Calculated properties

Within PET-OMat-S+D3(BJ) (machine-learned potential), ordered Si1.5Ge1.5N4 (space group C2, no. 5) is found to have an arithmetic mean of the Voigt and Reuss shear moduli of 126.9 GPa, a Young's modulus (Voigt–Reuss–Hill average) of 320.2 GPa, a highest Gamma-point phonon wavenumber of the calculated cell of 914.7 cm-1, a mixing enthalpy with respect to I-43d Ge3N4 and I-43d Si3N4 of 1.499 meV atom⁻¹, a Voigt-Reuss-Hill Poisson ratio ν_VRH of 0.262 and an estimated Vickers hardness (empirical correlation) of 19.16 GPa. Ga4Al3InSb8 (space group P3m1, no. 156) was studied in MACE-MPA-0 (machine-learned potential), where its arithmetic mean of the Voigt and Reuss shear moduli equals 24.58 GPa, its Young's modulus (Voigt–Reuss–Hill average) equals 63.24 GPa, its elastic stiffness coefficient c11 equals 83.38 GPa, its elastic stiffness coefficient c12 equals 37.21 GPa, its elastic stiffness coefficient c13 equals 26.68 GPa and its elastic stiffness coefficient c33 equals 96.25 GPa. Within SevenNet-0 (machine-learned potential), Y2Sc2AlInN6 (space group C2) is found to have an arithmetic mean of the Voigt and Reuss shear moduli of 80.26 GPa, a Young's modulus (Voigt–Reuss–Hill average) of 209.0 GPa, a highest Gamma-point phonon wavenumber of the calculated cell of 630.7 cm-1 and a mixing enthalpy with respect to Imm2 YScInN3 and Imm2 YScAlN3 of -0.246 meV atom⁻¹. Within GFN1-xTB (tight binding), Al5InP4As2 (space group Cm, no. 8) is found to have an arithmetic mean of the Voigt and Reuss shear moduli of 30.05 GPa, a Young's modulus (Voigt–Reuss–Hill average) of 78.31 GPa, a highest Gamma-point phonon wavenumber of the calculated cell of 393.6 cm-1 and a mixing enthalpy with respect to Cm In3P2As and Cm Al3P2As of -106.2 meV atom⁻¹.